| Crystal | Symmetry | experiment | Method | Result |
|---|---|---|---|---|
| Al12AgAu3 | No. 229 | - | DFT-PBE | crystallographic density Dx 6.355 g/cm^3; average nearest-neighbour interatomic distance 2.868 Å; a-axis lattice constant 8.115 Å; avg. distance from Ag to its 12 NNs 2.868 Å; avg. distance from Au to its 12 NNs 2.869 Å |
| Sc2Ge2S5 | No. 164 | - | rVV10 | crystallographic density Dx 3.410 g/cm^3; average nearest-neighbour interatomic distance 2.629 Å; a-axis lattice constant 3.810 Å; unit-cell parameter c 15.32 Å; avg. distance from S to its 3 NNs 2.643 Å |
| ordered Si2.5Ge0.5N4 | No. 166 | - | DFT-PBEsol | crystallographic density Dx 4.498 g/cm^3; average nearest-neighbour interatomic distance 1.817 Å; a-axis lattice constant 5.528 Å; unit-cell parameter c 13.61 Å; avg. distance from Ge to its 4 NNs 1.952 Å; avg. distance from Si to its 4 NNs 1.845 Å |
| ordered Ba1.5Sr0.5CaMoO6 | No. 115 | - | DFT-r2SCAN | crystallographic density Dx 5.460 g/cm^3; average nearest-neighbour interatomic distance 2.158 Å; a-axis lattice constant 5.918 Å; unit-cell parameter c 8.367 Å; avg. distance from Ba to its 12 NNs 2.970 Å; avg. distance from Sr to its 12 NNs 2.945 Å |
| YAuMg | No. 189 | - | DFT-r2SCAN | crystallographic density Dx 7.744 g/cm^3; average nearest-neighbour interatomic distance 2.870 Å; a-axis lattice constant 7.222 Å; unit-cell parameter c 4.418 Å; avg. distance from Au to its 6 NNs 2.920 Å |
| TiZr2NbO8 | No. 47 | - | DFT-PBEsol | crystallographic density Dx 5.260 g/cm^3; average nearest-neighbour interatomic distance 2.025 Å; a-axis lattice constant 3.131 Å; unit-cell parameter c 6.759 Å; avg. distance from Zr to its 6 NNs 2.066 Å |
| ordered Sn0.5Si0.5O2 | No. 22 | - | DFT-PBE | crystallographic density Dx 3.280 g/cm^3; average nearest-neighbour interatomic distance 1.736 Å; a-axis lattice constant 5.180 Å; b lattice parameter 10.17 Å; unit-cell parameter c 16.21 Å; avg. distance from Sn to its 4 NNs 1.956 Å |
| AlGaHfMoO8 | Cm | - | DFT-r2SCAN | crystallographic density Dx 5.644 g/cm^3; average nearest-neighbour interatomic distance 1.848 Å; a-axis lattice constant 12.47 Å; b lattice parameter 3.804 Å; unit-cell parameter c 6.492 Å; conventional unit cell angle β 107.5 degrees |
| CsCaBrCl2 | No. 123 | - | DFT-PBE | crystallographic density Dx 3.109 g/cm^3; average nearest-neighbour interatomic distance 2.990 Å; avg. distance from Br to its 2 NNs 2.902 Å; avg. distance from Cl to its 2 NNs 2.729 Å |
| Sc2AlGaO6 | R3 | - | DFT-PBE | crystallographic density Dx 4.446 g/cm^3; average nearest-neighbour interatomic distance 1.955 Å; a-axis lattice constant 5.171 Å; unit-cell parameter c 13.68 Å; avg. distance from Al to its 6 NNs 1.953 Å; avg. distance from Ga to its 6 NNs 2.046 Å |
| ordered Mg0.25Cd0.75O | No. 6 | - | DFT-r2SCAN | crystallographic density Dx 5.810 g/cm^3; average nearest-neighbour interatomic distance 2.084 Å; a-axis lattice constant 5.625 Å; b lattice parameter 3.502 Å; unit-cell parameter c 6.173 Å; conventional unit cell angle β 90.30 degrees |
| Te7Se5 | No. 1 | - | PBE+D3(BJ) | crystallographic density Dx 6.179 g/cm^3; average nearest-neighbour interatomic distance 2.644 Å; a-axis lattice constant 5.680 Å; b lattice parameter 8.364 Å; unit-cell parameter c 8.376 Å; avg. distance from Te to its 2 NNs 2.768 Å |
| Sc2InGaO6 | R3 | - | DFT-PBEsol | crystallographic density Dx 5.428 g/cm^3; average nearest-neighbour interatomic distance 2.014 Å; a-axis lattice constant 5.264 Å; unit-cell parameter c 14.17 Å; avg. distance from In to its 6 NNs 2.197 Å; avg. distance from Ga to its 6 NNs 2.021 Å |
| Cu4Zn2ZrGeS8 | No. 38 | - | DFT-PBEsol | crystallographic density Dx 4.426 g/cm^3; average nearest-neighbour interatomic distance 2.287 Å; a-axis lattice constant 7.565 Å; b lattice parameter 7.563 Å; unit-cell parameter c 10.56 Å; avg. distance from Zr to its 4 NNs 2.411 Å |
| ordered In0.5Ga0.5Te | No. 140 | - | DFT-PBEsol | crystallographic density Dx 6.405 g/cm^3; average nearest-neighbour interatomic distance 2.826 Å; a-axis lattice constant 8.264 Å; unit-cell parameter c 6.677 Å; avg. distance from Te to its 2 NNs 2.655 Å |
| Ba2CaPbNb4O12 | No. 139 | - | DFT-PBEsol | crystallographic density Dx 6.825 g/cm^3; average nearest-neighbour interatomic distance 2.179 Å; a-axis lattice constant 5.720 Å; unit-cell parameter c 16.14 Å; avg. distance from Ca to its 12 NNs 2.826 Å; avg. distance from Pb to its 12 NNs 2.845 Å |
| InAlGaSbAs2 | No. 5 | - | DFT-r2SCAN | crystallographic density Dx 5.020 g/cm^3; average nearest-neighbour interatomic distance 2.541 Å; a-axis lattice constant 5.963 Å; b lattice parameter 17.97 Å; unit-cell parameter c 5.965 Å; conventional unit cell angle β 90.34 degrees |
| ScAlN2 | P-4m2 | - | DFT-PBEsol | crystallographic density Dx 3.382 g/cm^3; average nearest-neighbour interatomic distance 1.966 Å; avg. distance from Al to its 4 NNs 1.932 Å; avg. distance from Sc to its 4 NNs 2.067 Å |
| BiSbSeS2 | No. 160 | - | PBE+D3(BJ) | crystallographic density Dx 6.197 g/cm^3; average nearest-neighbour interatomic distance 2.790 Å; a-axis lattice constant 3.996 Å; unit-cell parameter c 27.54 Å; avg. distance from S to its 3 NNs 2.821 Å; avg. distance from Se to its 3 NNs 2.786 Å |
| Ta2Mo8Ge3Si3 | C2 | - | DFT-r2SCAN | crystallographic density Dx 9.938 g/cm^3; average nearest-neighbour interatomic distance 2.533 Å; a-axis lattice constant 10.97 Å; b lattice parameter 9.765 Å; unit-cell parameter c 5.022 Å; conventional unit cell angle β 117.2 degrees |
| LaScGe2Si2 | No. 3 | - | DFT-PBE | crystallographic density Dx 5.073 g/cm^3; average nearest-neighbour interatomic distance 2.630 Å; a-axis lattice constant 5.661 Å; b lattice parameter 5.645 Å; unit-cell parameter c 8.334 Å; conventional unit cell angle β 108.7 degrees |
| ordered Zn0.5Cd0.5Te | No. 115 | - | DFT-PBEsol | crystallographic density Dx 5.854 g/cm^3; average nearest-neighbour interatomic distance 2.678 Å; avg. distance from Zn to its 4 NNs 2.642 Å; avg. distance from Cd to its 4 NNs 2.785 Å |
| HfSn3Zr4S16 | No. 12 | - | PBE+D3(BJ) | crystallographic density Dx 4.391 g/cm^3; average nearest-neighbour interatomic distance 2.546 Å; a-axis lattice constant 11.55 Å; b lattice parameter 14.56 Å; unit-cell parameter c 8.513 Å; conventional unit cell angle β 131.8 degrees |
| YLuCl6 | C2 | - | PBE+D3(BJ) | crystallographic density Dx 3.354 g/cm^3; average nearest-neighbour interatomic distance 2.600 Å; a-axis lattice constant 6.769 Å; b lattice parameter 11.68 Å; unit-cell parameter c 6.377 Å; conventional unit cell angle β 110.6 degrees |
| L12 lanthanum tristannide | - | a = 4.782 Å (ordered Cu3Au type) | DFT-PBE | crystallographic density Dx 7.341 g/cm^3; average nearest-neighbour interatomic distance 3.408 Å; a-axis lattice constant 4.820 Å; avg. distance from Sn to its 12 NNs 3.408 Å |
| Al3BP4 | No. 215 | - | DFT-PBE | crystallographic density Dx 2.440 g/cm^3; average nearest-neighbour interatomic distance 2.178 Å; a-axis lattice constant 5.275 Å; avg. distance from Al to its 4 NNs 2.367 Å; avg. distance from B to its 4 NNs 2.064 Å |
| ordered In0.6Al0.4N | No. 8 | - | DFT-PBEsol | crystallographic density Dx 5.864 g/cm^3; average nearest-neighbour interatomic distance 1.968 Å; a-axis lattice constant 11.17 Å; b lattice parameter 3.333 Å; unit-cell parameter c 8.213 Å; conventional unit cell angle β 119.8 degrees |
| Ga2Al2SbAs3 | R3m | - | DFT-PBE | crystallographic density Dx 4.436 g/cm^3; average nearest-neighbour interatomic distance 2.507 Å; a-axis lattice constant 4.162 Å; unit-cell parameter c 40.43 Å; avg. distance from Sb to its 4 NNs 2.629 Å; avg. distance from As to its 4 NNs 2.514 Å |
| ordered Sn0.125Ge0.125Si0.75C | No. 8 | - | DFT-PBE | crystallographic density Dx 4.133 g/cm^3; average nearest-neighbour interatomic distance 1.910 Å; a-axis lattice constant 20.93 Å; b lattice parameter 3.183 Å; unit-cell parameter c 5.520 Å; conventional unit cell angle β 95.06 degrees |
| Ta5In3 | No. 229 | - | DFT-PBEsol | crystallographic density Dx 14.03 g/cm^3; average nearest-neighbour interatomic distance 2.885 Å; a-axis lattice constant 6.662 Å; avg. distance from Ta to its 8 NNs 2.885 Å; avg. distance from In to its 8 NNs 2.885 Å |
| Mg2CdZnS2O2 | Pm | - | DFT-PBEsol | crystallographic density Dx 3.958 g/cm^3; average nearest-neighbour interatomic distance 2.095 Å; a-axis lattice constant 5.907 Å; b lattice parameter 3.685 Å; unit-cell parameter c 6.220 Å; conventional unit cell angle β 91.96 degrees |
| ordered AlP0.25Sb0.5As0.25 | No. 25 | - | DFT-PBEsol | crystallographic density Dx 3.757 g/cm^3; average nearest-neighbour interatomic distance 2.488 Å; a-axis lattice constant 4.148 Å; b lattice parameter 8.296 Å; unit-cell parameter c 5.874 Å; avg. distance from As to its 4 NNs 2.501 Å |